Calculated properties

formula; case; method; remark; singlet–triplet electronic energy gap (ES − ET) [eV]
gaseous NiF⁺; triplet, cation of: nickel monofluoride; r2SCAN-D4//ωB97X-D3(BJ); the singlet is spin-contaminated, so the true gap is probably about twice this; 0.55
gaseous MoCl2(OMe)⁺; triplet, cation of: dichloro(methoxo)molybdenum; PBE0-D3(BJ)//ωB97X-D3(BJ); the singlet is spin-contaminated, so the true gap is probably about twice this; 0.28
gaseous RhF2Cl; name: chlorodifluororhodium; ωB97M-V//ωB97X-D3(BJ); the singlet is spin-contaminated, so the true gap is probably about twice this; 0.34
gaseous MoO2Cl⁻; triplet, anion of: chlorodioxomolybdenum; B2GP-PLYP-D3(BJ)//ωB97X-D3(BJ); "the singlet is spin-contaminated, so the true gap may differ much; a ground state's spin is unsure"; 0.06
gaseous RhCl(PF3); name: chloro(trifluorophosphine)rhodium; ωB97M-V//ωB97X-D3(BJ); a ground state's spin is unsure; 0.14
gaseous RuCl2(OH)⁺; triplet, cation of: dichloro(hydroxo)ruthenium; r2SCAN-D4//ωB97X-D3(BJ); the singlet is spin-contaminated, so the true gap is probably about twice this; 0.29
gaseous Te(SiMe3)⁺; triplet, cation of: (trimethylsilyl)tellurium; B2GP-PLYP-D3(BJ)//ωB97X-D3(BJ); the singlet is spin-contaminated, so the true gap is probably about twice this; 0.37
gaseous RhF(OH)⁻; triplet, anion of: fluoro(hydroxo)rhodium; PBE0-D3(BJ)//ωB97X-D3(BJ); the singlet is spin-contaminated, so the true gap is probably about twice this; 0.38
gaseous AgO⁻; triplet, anion of: silver monoxide; ωB97M-V//ωB97X-D3(BJ); the singlet is spin-contaminated, so the true gap is probably about twice this; 0.09
gaseous RhOI2⁺; triplet, rearranged, cation of: diiodooxorhodium; r2SCAN-D4//ωB97X-D3(BJ); the singlet is spin-contaminated, so the true gap is probably about twice this; 0.32
gaseous RhCl4⁻; triplet, anion of: rhodium tetrachloride; r2SCAN-D4//ωB97X-D3(BJ); -; 0.43
gaseous Ru(dmae)⁺; triplet, cation of: (2-dimethylaminoethoxo)ruthenium; PBE0-D3(BJ)//ωB97X-D3(BJ); the singlet is spin-contaminated, so the true gap is probably about twice this; 0.33